4H-SiC [P63mc], La on C's site, 4H polytype, hexagonal (h) C site, charge -1, La relaxed off the site
functional: HSE06 (partly with r²SCAN force constants) + T-matrix
remark: not checked against measurements; the defect's scattering is probably a little low; a charged defect's resonance can depend on the cell's size; from a small supercell, whose images affect the defect strongly
lowest phonon scattering resonance frequency (sharp or broad) from phase-shift analysis: 3.4 THz